First-principles data

Within DFT (PBEsol), Mg2Te3Zn in Cc (carriers: holes, per-atom: 0.1) is found to have a superconducting transition temperature at a doping of 0.1 holes per atom of 0.5 K, a critical temperature for superconductivity in anisotropic theory under p-type doping of 0.1 holes per atom of 0.5 K, an EPC constant λ for p-type doping of 0.1 holes/atom of 0.49 and a ħω_log at a doping level of 0.1 holes per atom of 5.6 meV.
Within DFT (PBEsol), cadmium diarsenide in I4_122 (carriers: holes, per-atom: 0.1) is found to have a superconducting transition temperature at a doping of 0.1 holes per atom of 8.0 K, a critical temperature for superconductivity in anisotropic theory under p-type doping of 0.1 holes per atom of 8.2 K, an EPC constant λ for p-type doping of 0.1 holes/atom of 1.21 and a ħω_log at a doping level of 0.1 holes per atom of 7.4 meV.
AgMg2InTe4 in I-42m (carriers: holes, per-atom: 0.1) was studied in DFT (PBEsol), where its superconducting transition temperature at a doping of 0.1 holes per atom equals 0.4 K, its critical temperature for superconductivity in anisotropic theory under p-type doping of 0.1 holes per atom equals 0.4 K, its EPC constant λ for p-type doping of 0.1 holes/atom equals 0.47 and its ħω_log at a doping level of 0.1 holes per atom equals 4.5 meV.
Within DFT (PBEsol), ReAlGe in I4mm (carriers: holes, per-atom: 0.1) is found to have a superconducting transition temperature at a doping of 0.1 holes per atom of 0.0 K, a critical temperature for superconductivity in anisotropic theory under p-type doping of 0.1 holes per atom of 0.2 K, an EPC constant λ for p-type doping of 0.1 holes/atom of 0.29 and a ħω_log at a doping level of 0.1 holes per atom of 19.5 meV.
ordered Mg0.5Zn0.5SiP2 in I-4 (carriers: holes, per-atom: 0.1) was studied in DFT (PBEsol), where its superconducting transition temperature at a doping of 0.1 holes per atom equals 10.8 K, its critical temperature for superconductivity in anisotropic theory under p-type doping of 0.1 holes per atom equals 12.1 K, its EPC constant λ for p-type doping of 0.1 holes/atom equals 0.86 and its ħω_log at a doping level of 0.1 holes per atom equals 18.3 meV.